Simulation summary

Q: What does SevenNet-l3i5 (machine-learned potential) give for rhombohedral YScAl2O6 [R32]?
A: The volume is 10.1 Å³/atom.

Task: estimate the DFT-PBE result for TiNbO4 [Cmmm].
Answer: volume 11.3 Å³/atom